Computed values

Task: estimate the DFT-PBE result for a sheet of Hf2SnSO5 (remark: doubtful: it includes the strain energy of another functional's geometry).
Answer: E_mix (reference: Hf₂SnS₆ and Hf₂SnO₆ sheets of the same type) 42.45 meV/atom

Q: What does MACE-MPA-0+D3(BJ) (machine-learned potential) give for a free-standing 2D crystal of Hf₂SnS₅O?
A: The E_mix (reference: Hf₂SnS₆ and Hf₂SnO₆ sheets of the same type) is 61.51 meV/atom.